When CuCo2Zr3 (P4/mmm) is calculated with MACE-MPA-0 (machine-learned potential), the cell volume per atom is 16.7 Å³/atom.

We ran r2SCAN+D3(BJ) on C6H2I2N2O (P212121) and found that its cell volume per atom is 16.1 Å³/atom.

We ran DFT-r2SCAN on Al2TaTi3N2 (P-3m1) (ordered P-3m1 structure with 17% unlike-atom pairs) and found that its cell volume per atom is 13.3 Å³/atom.

When Au6MnTi (C2/m) is calculated with DFT-PBEsol, the cell volume per atom is 16.4 Å³/atom.

When V2ZrC2 (Immm) is calculated with DFT-PBEsol, the cell volume per atom is 12.0 Å³/atom.

When CeRu2CP (Cmcm) (+0.75% biaxial strain in the (001) plane) is calculated with DFT-PBEsol, the cell volume per atom is 14.8 Å³/atom.

When Sn4Ir3 (R-3m) is calculated with DFT-PBEsol, the cell volume per atom is 20.1 Å³/atom.

We ran DFT-r2SCAN on AuAg3La4 (P4/mmm) (at 1 gigapascals) and found that its cell volume per atom is 27.1 Å³/atom.